With r2SCAN+D3(BJ)-ATM, we obtain for InCaO<sub>6</sub>I in No. 149 a reciprocal of the direction-averaged inverse hole effective mass of 4.228 m_e. With r2SCAN+D3(BJ), we obtain for MoWSnS<sub>6</sub> in No. 8 (remark: doubtful) a reciprocal of the direction-averaged inverse hole effective mass of 1.292 m_e. With PBEsol, we obtain for Rb<sub>4</sub>HI<sub>3</sub> in No. 221 a reciprocal of the direction-averaged inverse hole effective mass of 5.316 m_e, a Hill-averaged shear modulus G<sub>H</sub> of 5.59 GPa, a Hill-averaged Young's modulus of 14.36 GPa, a highest Gamma-point phonon wavenumber of the calculated cell of 173.1 cm^-1, a Poisson's ratio (Hill) of 0.284 and a longitudinal sound speed in the polycrystalline material of 2.379 km s⁻¹. With TM, we obtain for PNSe in No. 145 a reciprocal of the direction-averaged inverse hole effective mass of 0.842 m_e. With PBEsol, we obtain for TaRb<sub>3</sub>TeSePo<sub>2</sub> in No. 8 a reciprocal of the direction-averaged inverse hole effective mass of 0.703 m_e, a highest Gamma-point phonon wavenumber of the calculated cell of 279.4 cm^-1 and an energy of mixing ΔE<sub>mix</sub> (reference states: Rb<sub>3</sub>TaSe<sub>2</sub>Po<sub>2</sub> and Rb<sub>3</sub>TaTe<sub>2</sub>Po<sub>2</sub>, both in space group Fmm2) of -2.249 meV per atom. With PBEsol, we obtain for CaZrO3 in R-3c a reciprocal of the direction-averaged inverse hole effective mass of 0.740 m_e. Calculations on IrLiRb<sub>2</sub>Br<sub>6</sub> in No. 164 with r2SCAN (remark: doubtful) yield a reciprocal of the direction-averaged inverse hole effective mass of 2.162 m_e. With r2SCAN, we obtain for Cd<sub>5</sub>S<sub>3</sub>Te<sub>2</sub> in No. 44 a reciprocal of the direction-averaged inverse hole effective mass of 0.459 m_e. With r2SCAN+D3(BJ), we obtain for PtNiO4 in C2/m a reciprocal of the direction-averaged inverse hole effective mass of 1.283 m_e. With r2SCAN+D3(BJ), we obtain for BaGaTaO5 in C2/c a reciprocal of the direction-averaged inverse hole effective mass of 2.804 m_e. With LAK, we obtain for In3Al2P2As3 in Imm2 a reciprocal of the direction-averaged inverse hole effective mass of 0.260 m_e. With HSE06, we obtain for SnZn<sub>2</sub>Te<sub>3</sub>Se in No. 8 a reciprocal of the direction-averaged inverse hole effective mass of 0.261 m_e and an energy of mixing ΔE<sub>mix</sub> (reference states: Zn<sub>2</sub>SnSe<sub>4</sub> and Zn<sub>2</sub>SnTe<sub>4</sub>, both in space group P-42m) of 10.37 meV per atom. With r2SCAN+SOC, we obtain for ZnPb<sub>3</sub>S<sub>2</sub>Se<sub>2</sub> in No. 160 a reciprocal of the direction-averaged inverse hole effective mass of 0.414 m_e. With EV93, we obtain for AlScPAs in No. 156 a reciprocal of the direction-averaged inverse hole effective mass of 0.443 m_e. Calculations on RuSn<sub>4</sub>P<sub>4</sub> in No. 1 with r2SCAN yield a reciprocal of the direction-averaged inverse hole effective mass of 0.992 m_e and a highest Gamma-point phonon wavenumber of the calculated cell of 361.0 cm^-1. Calculations on MgCd4S2Se3 in Imm2 with TM yield a reciprocal of the direction-averaged inverse hole effective mass of 0.343 m_e.